Q: What does DFT (PBEsol) give for the (100) rutile-type SiO2 surface (4.2 Å thick layer)?
A: The ionization potential (IP) is 8.90 eV.
Experiment gives SiO2 (amorphous) an ionisation energy of 9.4 eV.

Task: estimate the PBE+D3 result for the (001) rock-salt AgCl surface (8.4 Å thick layer).
Answer: ionization potential (IP) 5.58 eV
When AgCl (Fm-3m) is measured, the ionisation energy is 6 eV (photoemission threshold).